{"compound": "LaZn2PN4", "space_group": "I-42m", "system": "temperature: 300", "method": "PET-OMat, anharmonic (SCPH), on a structure that the potential relaxed and DFT didn't", "lowest static frequency in the superlattice at 300 K by SCPH in a learned potential [cm⁻¹]": 66, "static frequency of the softest mode that doubles the cell at 300 K by SCPH in a learned potential [cm⁻¹]": 72, "anharmonicity σ, with zero-point motion, at 300 K by SCPH in a learned potential": 0.20, "vibrational free energy at 300 K by SCPH in a learned potential [meV per atom]": 43.4, "temperature from which it is stable by SCPH in a learned potential [K]": 0.0, "anharmonicity σ, without zero-point motion, at 300 K by SCPH in a learned potential": 0.18}
{"compound": "Ti4TaAl3", "space_group": "P4/mmm", "system": "temperature: 300", "method": "PET-OMat, anharmonic (SCPH), on a structure that the potential relaxed and DFT didn't", "lowest static frequency in the superlattice at 300 K by SCPH in a learned potential [cm⁻¹]": 56, "static frequency of the softest mode that doubles the cell at 300 K by SCPH in a learned potential [cm⁻¹]": 71, "anharmonicity σ, with zero-point motion, at 300 K by SCPH in a learned potential": 0.18, "vibrational free energy at 300 K by SCPH in a learned potential [meV per atom]": -1.1, "temperature from which it is stable by SCPH in a learned potential [K]": 0.0, "anharmonicity σ, without zero-point motion, at 300 K by SCPH in a learned potential": 0.18}
{"compound": "Ga2NiHf6", "space_group": "P-62m, hexagonal", "system": "temperature: 300", "method": "PET-MAD, anharmonic (SCPH), on a structure that the potential relaxed and DFT didn't", "lowest static frequency in the superlattice at 300 K by SCPH in a learned potential [cm⁻¹]": 39, "static frequency of the softest mode that doubles the cell at 300 K by SCPH in a learned potential [cm⁻¹]": 49, "anharmonicity σ, with zero-point motion, at 300 K by SCPH in a learned potential": 0.19, "vibrational free energy at 300 K by SCPH in a learned potential [meV per atom]": -43.4, "temperature from which it is stable by SCPH in a learned potential [K]": 0.0, "anharmonicity σ, without zero-point motion, at 300 K by SCPH in a learned potential": 0.19}